Calculated properties

compound, symmetry, system, method, isotropic ¹¹B hyperfine coupling constant [MHz], b(¹¹B) (A∥ = a + 2b) [MHz], ¹¹B quadrupolar coupling constant C_Q [MHz], integrated spin magnetization in the atom's Voronoi volume [electrons]
BN, F-43m, "Ni on B's site, charge +1, spin 1, about Cs symmetry, nucleus: B with 4 N at 1.55 to 1.56 Å, 2.63 Å from the atom with the most spin, mean of 3 alike", DD-PBE0 on HSE06 geometries, 3.31, 0.96, 0.49, 0.005